[rev-vdW-DF2] saddle-point configuration for an inward Cl hop at the (Co,Si)-terminated CoSi2(110) surface, 1.2 × 10¹⁴ Cl atoms/cm², between the preferred adsorption site and the preferred site up to 2.15 Å below the surface (remark: the saddle leads to a state with a displaced host atom): perpendicular height of chlorine measured from the outermost atoms of the clean surface = -2.29 Å, distance between Cl and the closest Co atom = 2.06 Å, distance between Cl and the closest Si atom = 2.15 Å, AIM atomic charge q_Cl = -0.91 e